Sc₂Co₃Si₅ (#15) was studied in r²SCAN, where its theoretical VBM–CBM gap equals 0.00 eV.